{"compound": "an O dangling bond (backed by one Hf) with F in place of the O near the interface of amorphous HfO2 on monolayer WSe2", "system": "1.3 Å into the amorphous HfO2 from interface 1", "method": "HSE06+D3(BJ)", "remark": "one site in one model", "net spin magnetic moment in charge state 0 [Bohr magnetons]": 0.00, "shortest bond length of the F atom, to Hf, charge state 0 [Å]": 1.914, "IAO charge of the F atom, charge state 0 [e]": -0.49}
{"compound": "oxidative attack of H2O2 on the Ge–Ge bond of the SiGe model cluster Ge(SiH3)2(OH)-GeH3 in aqueous solution", "system": "3 further explicit waters, etchant at 1 mol/L, one-step oxidation", "method": "ωB97M-V/SMD//B3LYP-D4", "remark": "this method missed its lab check; probably too high, as this functional overestimates saddles with a long O-O bond", "electronic energy of the transition state relative to the separated reactants (2 Ge-O bonds form, Ge-Ge breaks, O-O breaks and 2 H transfers) [kJ/mol]": 107.3}
{"compound": "cubic In2O3 (Ia-3) doped with 1.9×10²¹ cm⁻³ Ge (6.25% of the In sites)", "system": "periodic array of neutral dopants, site beside 6 O, at the undoped r2SCAN lattice, site symmetry -3, no spin-orbit coupling", "method": "TASK on r2SCAN geometries", "remark": "not checked against measurements; another form is close in energy, and other methods may prefer it", "Fermi level position with respect to the conduction band edge (E_F − E_c) [eV]": 1.618}
{"compound": "W(110) with one W atom 2.2 Å below the surface replaced by H", "system": "H sits at the side of the vacancy, whose formation is included", "method": "rev-vdW-DF2", "height h of H above the top atoms of the bare surface [Å]": -0.95, "displacement Δr of H from its nominal lattice site [Å]": 1.29, "shortest H–W distance [Å]": 1.93, "atoms-in-molecules (AIM) charge of hydrogen [e]": -0.36, "maximum atomic displacement d_max in the host [Å]": 0.11}